{"formula": "indium gallium nitride In2Ga5N7", "sg": "R3m", "xc": "PBEsol", "atomic volume [Å³/atom]": 12.5}
{"formula": "W4Ru3Ir intermetallic", "sg": "Fmm2", "xc": "SCAN", "remark": "doubtful: it includes the strain energy of another functional's geometry", "formation energy [eV per atom]": -0.01}
{"formula": "CoNiPt2 intermetallic", "sg": "Pmm2", "xc": "BEEF-vdW", "remark": "doubtful: it includes the strain energy of another functional's geometry", "total energy minus that of the Pmmm configuration in which 17% of pairs are unlike [meV/atom]": -4.133}
{"formula": "lanthanum yttrium tantalum oxide LaYTa2O8", "sg": "C2", "case": "+1% biaxial strain in the (001) plane", "xc": "mBJ", "calculated smallest direct gap [eV]": 5.229}